DFT results

| Crystal | Space group | System | Method | Remark | Result |
|---|---|---|---|---|---|
| AlN with 25% cation-site Cr doping in the layered-hexagonal (h-BN-type) phase, layers held planar | - | stress-free, one quasi-random Al36Cr12N48 cell | LDA | the same calculation in HSE06 missed its lab check; a structure wasn't relaxed in its final electronic state; an electronic state is unsure | theoretical E_gap (counting any defect levels) 0.0 eV |
| otherwise Cl-passivated Si(001)-(2 × 1) surface | - | reaction Si(SiH3)4(g) → Si(SiH3)3* + SiH3* (dissociative adsorption) at the two atoms of one dimer (bare Si and bare Si), 2.36 nm² cell | transition-state theory on HSE06-D3(BJ)//r2SCAN+rVV10 with a ωB97M-V cluster correction | r2SCAN+rVV10 missed its lab check on barriers | base-10 log of the elementary-step rate constant, in s⁻¹, from the adsorbed initial state at 400 °C 2.9; base-10 log of the elementary-step rate constant, in s⁻¹, from the adsorbed initial state at 600 °C 5.3; base-10 log of the elementary-step rate constant, in s⁻¹, from the adsorbed initial state at 800 °C 6.8; base-10 log of the elementary-step rate constant, in s⁻¹, from the adsorbed initial state at 1000 °C 7.8 |
| amorphous SiO2 with 4.1 OH per nm² | - | reaction [C2H3O2]* + Mo(cht)(CO)3 → [C2H3O2]Mo(cht)(CO)2* + CO (Mo(cht)(CO)3 = tricarbonyl(cycloheptatriene)molybdenum) at a full inhibitor layer of acetic acid (bound by AcOH + OH* → C2H3O2* + H2O; 3.4 per nm²), 1.45 nm² cell | HSE06-D3(BJ)//r2SCAN+rVV10 | not checked against measurements; one patch of a glass that a learned potential made; the slab has a lower form | energy change of reaction from isolated reactants to adsorbed products 0.41 eV; reaction energy including product desorption, relative to the separated reactants 0.70 eV |
| C14 Laves phase Ru2Zr | - | r2SCAN structure | GGA-PBEsol | - | a-axis ρ₀λ figure of merit in the constant-mean-free-path approximation 16.6 ×10⁻¹⁶ Ω m²; resistivity–mean free path product for transport along c, constant-λ approximation 11.8 ×10⁻¹⁶ Ω m²; resistivity × mean free path (constant MFP, based on direction-averaged conductivity) 14.6 ×10⁻¹⁶ Ω m² |
| CpH adsorbed on Si-terminated tetragonal MoSi2(112) | - | - | r2SCAN+rVV10//rev-vdW-DF2 | the same calculation in rev-vdW-DF2 missed its lab check on binding energies | adsorption free energy in the harmonic approximation at 200 °C and 10 Pa -0.55 eV; adsorption free energy in the harmonic approximation at 300 °C and 10 Pa -0.26 eV; adsorption free energy in the harmonic approximation at 400 °C and 10 Pa 0.02 eV |
| amorphous InGaZnO4 generated with a cooling rate of 270 K/ps | - | O atom (bonded to 2 Ga and 1 Zn at 1.85 to 2.03 Å), defect-free, quenched sample 1 | r2SCAN with semicore states | such values missed their lab check; a learned potential made the glass | ¹⁷O quadrupolar coupling constant C_Q 4.77 MHz |
| GaN (10-10) surface, otherwise clean | - | reaction Ga(CH3)2* → GaCH3* + CH3* (decomposition of an adsorbed fragment; the group's CH3 moves to a surface Ga atom that is three or more bonds from its site, and its Ga atom bonds to a surface N atom that is two bonds from its site) at two bonded surface atoms (Ga-H and N-Ga(CH3)2), 1.32 nm² cell | transition-state theory on HSE06-D3(BJ)//r2SCAN+rVV10 | r2SCAN+rVV10 missed its lab check on barriers | log10 of the rate coefficient for crossing the barrier, in s⁻¹, at 700 °C 11.3; log10 of the rate coefficient for crossing the barrier, in s⁻¹, at 900 °C 11.5; log10 of the rate coefficient for crossing the barrier, in s⁻¹, at 1100 °C 11.6 |
| Ti at the (10-13)[1-210] symmetric tilt grain boundary in hcp Ru | - | substituting for Ru, 4.5 solute atoms per nm² | r2SCAN + Landauer transport | this method missed its lab check on pure metals' clean boundaries; may not be converged | RA_doped − RA_clean 0.185 fΩ m²; resistance-area product 0.504 fΩ m²; mean probability of electron backscattering at the interface 47.0 %; area-normalised Landauer conductance, G/A 0.9324 ×10¹⁵ S/m² |
| one Y atom on free-standing monolayer h-BN with a single N vacancy | - | - | HSE06+rVV10 on r2SCAN+rVV10 geometries | the same calculation in r2SCAN+rVV10 missed its lab check | depth of the deepest binding site below the free-atom energy (positive if bound) 2.44 eV; relative energy of the deepest site (zero: adatom on pristine sheet) -1.92 eV |
| ZrF4(s) | C2/c | etch reaction ZrF4(s) + 2 H(Me2amd)(g) → ZrF2(Me2amd)2(g) + 2 HF(g) (Me2amd = N,N'-dimethylacetamidinate) | ωB97M-V//r2SCAN+rVV10 | only r2SCAN+rVV10 has a lab check's verdict | overall reaction energy, normalized per atom removed 3.36 eV |
| adsorbed HF on Co(0001) | - | - | optB88-vdW//rev-vdW-DF2 | the same calculation in rev-vdW-DF2 missed its lab check on binding energies | adsorption free energy in the harmonic approximation at 200 °C and 10 Pa 0.69 eV; adsorption free energy in the harmonic approximation at 300 °C and 10 Pa 0.87 eV; adsorption free energy in the harmonic approximation at 400 °C and 10 Pa 1.05 eV |
| dissociative electron ionisation of an isolated RuCl(CO) molecule into Ru(CO)⁺, atomic chlorine and 2 outgoing electrons | - | - | CCSD(T)//ωB97X-D3(BJ) | not checked against measurements; a ground state's spin is unsure | thermodynamic threshold energy at 0 K 11.16 eV |